DFT results

At the hybrid DFT (HSE06) level, F_ad on free-standing ML 2H-WS2 shows a most stable charge with Fermi level in mid gap of 0.00 e, a highest stable charge of 1 e and a lowest stable charge of -1 e. At the rev-vdW-DF2 level, the C_Se–V_Se complex with the vacancy across the layer in free-standing monolayer 2H-WSe2 shows a most stable charge with Fermi level in mid gap of 0.00 e.